DFT results

Task: estimate the the Bethe-Salpeter equation (on r²SCAN's bands) result for In3Ge(PF6)3ClF (P1) (gap: G0W0).
Answer: BSE-calculated electron–hole binding energy of the lowest-lying spin-singlet exciton 1.688 eV, energy of the first bright exciton relative to the lowest singlet exciton 236 meV, energy of the first non-dark singlet exciton relative to the lowest singlet 0.000 meV, total oscillator strength of the first bright excitonic transition 0.17 per nm³, lowest bright exciton oscillator strength for optimally polarised light 0.5 per nm³ and ΔEST 1385.0 meV

Task: estimate the the Bethe-Salpeter equation (on r²SCAN's bands) result for (Se4)(SO3F)2 (C2/m).
Answer: BSE-calculated electron–hole binding energy of the lowest-lying spin-singlet exciton 0.739 eV, energy of the first bright exciton relative to the lowest singlet exciton 0.000 meV, energy of the first non-dark singlet exciton relative to the lowest singlet 0.000 meV, total oscillator strength of the first bright excitonic transition 0.97 per nm³, lowest bright exciton oscillator strength for optimally polarised light 2.9 per nm³ and ΔEST 779.3 meV

Task: estimate the the Bethe-Salpeter equation (on r²SCAN's bands) result for TlBa2F7 (P21/c).
Answer: BSE-calculated electron–hole binding energy of the lowest-lying spin-singlet exciton 1.798 eV, ΔEST 512.5 meV, lowest bright exciton oscillator strength for optimally polarised light 0.3 per nm³, total oscillator strength of the first bright excitonic transition 0.11 per nm³, energy of the first non-dark singlet exciton relative to the lowest singlet 5 meV and energy of the first bright exciton relative to the lowest singlet exciton 309 meV

Task: estimate the the Bethe-Salpeter equation (on r²SCAN's bands) result for SmHgW2O8 (P21/c).
Answer: BSE-calculated electron–hole binding energy of the lowest-lying spin-singlet exciton 0.879 eV, energy of the first bright exciton relative to the lowest singlet exciton 2 meV, energy of the first non-dark singlet exciton relative to the lowest singlet 0.000 meV, total oscillator strength of the first bright excitonic transition 1.27 per nm³, lowest bright exciton oscillator strength for optimally polarised light 3.8 per nm³ and ΔEST 685.9 meV

Task: estimate the the Bethe-Salpeter equation (on r²SCAN's bands) result for CaO2 (I41/acd) (gap: G0W0).
Answer: BSE-calculated electron–hole binding energy of the lowest-lying spin-singlet exciton 2.362 eV, energy of the first non-dark singlet exciton relative to the lowest singlet 10 meV and ΔEST 1079.8 meV

Q: What does the Bethe-Salpeter equation (on r²SCAN's bands) give for TlPO3 (Pnma) (gap: G0W0)?
A: The BSE-calculated electron–hole binding energy of the lowest-lying spin-singlet exciton is 0.753 eV, the energy of the first bright exciton relative to the lowest singlet exciton is 0.000 meV, the energy of the first non-dark singlet exciton relative to the lowest singlet is 0.000 meV, the total oscillator strength of the first bright excitonic transition is 6.10 per nm³, the lowest bright exciton oscillator strength for optimally polarised light is 18.3 per nm³ and the ΔEST is 768.5 meV.

Task: estimate the the Bethe-Salpeter equation (on r²SCAN's bands) result for (C2H6)(CH4)(HCl)2(PBrF2) (P1) (gap: G0W0).
Answer: BSE-calculated electron–hole binding energy of the lowest-lying spin-singlet exciton 3.050 eV, energy of the first bright exciton relative to the lowest singlet exciton 0.000 meV, energy of the first non-dark singlet exciton relative to the lowest singlet 0.000 meV, total oscillator strength of the first bright excitonic transition 0.15 per nm³, lowest bright exciton oscillator strength for optimally polarised light 0.5 per nm³ and ΔEST 1557.4 meV

Q: What does the Bethe-Salpeter equation (on r²SCAN's bands) give for Li4FeH6 (R-3c)?
A: The BSE-calculated electron–hole binding energy of the lowest-lying spin-singlet exciton is 1.147 eV, the energy of the first non-dark singlet exciton relative to the lowest singlet is 860 meV and the ΔEST is 431.9 meV.

Task: estimate the the Bethe-Salpeter equation (on r²SCAN's bands) result for SbAsO4 (C2/c).
Answer: BSE-calculated electron–hole binding energy of the lowest-lying spin-singlet exciton 0.309 eV, energy of the first bright exciton relative to the lowest singlet exciton 91 meV, energy of the first non-dark singlet exciton relative to the lowest singlet 91 meV, total oscillator strength of the first bright excitonic transition 0.18 per nm³ and lowest bright exciton oscillator strength for optimally polarised light 0.5 per nm³

Task: estimate the the Bethe-Salpeter equation (on r²SCAN's bands) result for SrO2 (P3121) (gap: G0W0).
Answer: BSE-calculated electron–hole binding energy of the lowest-lying spin-singlet exciton 2.559 eV, energy of the first bright exciton relative to the lowest singlet exciton 0.000 meV, energy of the first non-dark singlet exciton relative to the lowest singlet 0.000 meV, total oscillator strength of the first bright excitonic transition 0.11 per nm³, lowest bright exciton oscillator strength for optimally polarised light 0.2 per nm³ and ΔEST 1121.6 meV

Task: estimate the the Bethe-Salpeter equation (on r²SCAN's bands) result for Cs2S2O6 (P63mc).
Answer: BSE-calculated electron–hole binding energy of the lowest-lying spin-singlet exciton 2.174 eV, energy of the first bright exciton relative to the lowest singlet exciton 700 meV, energy of the first non-dark singlet exciton relative to the lowest singlet 700 meV, total oscillator strength of the first bright excitonic transition 3.29 per nm³, lowest bright exciton oscillator strength for optimally polarised light 9.9 per nm³ and ΔEST 985.1 meV

Q: What does the Bethe-Salpeter equation (on r²SCAN's bands) give for Sr3CaB8O16 (Pba2) (gap: HSE06)?
A: The BSE-calculated electron–hole binding energy of the lowest-lying spin-singlet exciton is 1.139 eV and the ΔEST is 162.5 meV.

Q: What does the Bethe-Salpeter equation (on r²SCAN's bands) give for SiO(SO3) (Pna21) (gap: G0W0)?
A: The BSE-calculated electron–hole binding energy of the lowest-lying spin-singlet exciton is 2.817 eV, the energy of the first bright exciton relative to the lowest singlet exciton is 0.000 meV, the energy of the first non-dark singlet exciton relative to the lowest singlet is 0.000 meV, the total oscillator strength of the first bright excitonic transition is 1.38 per nm³, the lowest bright exciton oscillator strength for optimally polarised light is 4.1 per nm³ and the ΔEST is 1162.8 meV.

Task: estimate the the Bethe-Salpeter equation (on r²SCAN's bands) result for SbOF2 (P-1).
Answer: BSE-calculated electron–hole binding energy of the lowest-lying spin-singlet exciton 0.496 eV, ΔEST 326.3 meV, lowest bright exciton oscillator strength for optimally polarised light 4.9 per nm³, total oscillator strength of the first bright excitonic transition 1.62 per nm³, energy of the first non-dark singlet exciton relative to the lowest singlet 0.000 meV and energy of the first bright exciton relative to the lowest singlet exciton 0.000 meV

Task: estimate the the Bethe-Salpeter equation (on r²SCAN's bands) result for Sr6CoAl2Ta3O18 (Immm).
Answer: BSE-calculated electron–hole binding energy of the lowest-lying spin-singlet exciton 1.844 eV and ΔEST 702.9 meV

Task: estimate the the Bethe-Salpeter equation (on r²SCAN's bands) result for K6LiCoTa4O12F6 (P-3m1).
Answer: BSE-calculated electron–hole binding energy of the lowest-lying spin-singlet exciton 2.171 eV, energy of the first bright exciton relative to the lowest singlet exciton 2121 meV, energy of the first non-dark singlet exciton relative to the lowest singlet 1542 meV and ΔEST 705.9 meV